Formula, Symmetry, System, Method, Remark, Result
amorphous HfO2 between W(110) electrodes with 6.2 more O per nm², -, "W atom (bonded to 2 O at 2.20 to 2.35 Å, 9 W at 2.66 to 3.27 Å and 1 Al at 2.70 Å; bonded to the added Al; in the electrode's outer plane) at Al on W's site (in the electrode's outer plane) in a stack", PBEsol ΔSCF on r²SCAN geometries, "atoms' shifts narrowly missed their lab check; one small model of the interface; the stack has a lower, rebuilt form", "E_B(W 4f, with defect) − E_B(W 4f, same atom without defect) -0.23 eV; W 4f chemical shift due to initial-state effects, relative to the same atom in the defect-free system -0.24 eV; final-state contribution to the W 4f core-level shift relative to the same atom without the defect 0.01 eV"
bixbyite In2O3, -, "carbon–tungsten defect pair (C_O–W_In), charge +1, on the In site with 6 O at 2.13 to 2.23 Å, atom: W with 1 C at 1.82 Å and 5 O at 1.94 to 2.39 Å, part of the defect", HSE06 ΔSCF on r²SCAN geometries, "such values missed their lab check, which had only other elements", W 4f BE shift referenced to the tungsten-on-indium defect with charge +3 -2.89 eV
2H-S2W, P63/mmc, "tantalum–vacancy defect pair (Ta_W–V_W), 2H polytype, at the measured lattice, charge -1, atom: W with 6 S at 2.40 to 2.41 Å, 3.2 Å from the defect", HSE06 ΔSCF on r²SCAN geometries, "such values missed their lab check, which had only other elements", W 4f core-level binding energy shift from the defect-free crystal -0.46 eV
2H-Se2W, -, "niobium–oxygen defect pair (Nb_W–O_Se), 2H polytype, at the measured lattice, charge -1, atom: W with 1 O at 2.06 Å and 5 Se at 2.52 to 2.54 Å, 2.1 Å from the defect", r²SCAN ΔSCF, "such values missed their lab check, which had only other elements", "W 4f core-level binding energy shift from the defect-free crystal -0.16 eV; initial-state component of the tungsten 4f XPS chemical shift, referenced to the defect-free host -0.16 eV; final-state contribution to the W 4f core-level shift relative to the perfect crystal 0.00 eV"
single-layer WSe2 with an amorphous HfO2 overlayer, -, W atom (bonded to 5 Se at 2.47 to 2.54 Å; 3.0 Å from the defect's centre; 2.9 Å into the monolayer WSe2 from the other interface) at a Se vacancy with added 2 F (charge -2; 1.2 Å into the monolayer WSe2 from the interface) in a stack, PBEsol ΔSCF on HSE06+D3(BJ) geometries, atoms' shifts narrowly missed their lab check; one small model of the interface, W 4f core-level shift from the average line within undefected single-layer WSe2 -1.08 eV; initial-state part of the W 4f shift (relative to the mean line inside the monolayer WSe2 without the defect) -1.02 eV; final-state (screening) part of the W 4f shift (relative to the mean line inside the monolayer WSe2 without the defect) -0.06 eV
monoclinic HfO2, -, "tungsten–yttrium defect pair (W_Hf–Y_Hf), charge +1, atom: W with 7 O at 1.86 to 2.22 Å, part of the defect", r²SCAN ΔSCF, "such values missed their lab check, which had only other elements", W 4f BE shift referenced to the tungsten-on-hafnium defect with charge +2 -0.27 eV; W 4f initial-state CLS vs. W_Hf (q = +2) -0.29 eV; final-state relaxation contribution to the W 4f BE shift (reference: W on the Hf sublattice at charge +2) 0.02 eV